Sr4Se3 (R-3m, No. 166); DFT-r2SCAN; calculated bandgap energy: 0.00 eV
ordered MoTe1.5Se0.5 (P3m1, No. 156); r2SCAN+rVV10; incompressibility: 42 GPa